RPBE//r2SCAN+rVV10 run on (0001) face of alpha-quartz SiO2 bearing 9.7 fluorine atoms per square nanometer, etch step (*O)2SiF2 + HF(g) + HF(g) → (*O)SiF3 + *OH + HF(g) (HF breaking the Si-O back bond, with a second HF as the proton's relay), periodic slab with a lateral area of 1.44 nm² (remark: not checked against measurements; a better way to the gas may need less) finished: desorption energy of the gaseous product = 0.01 eV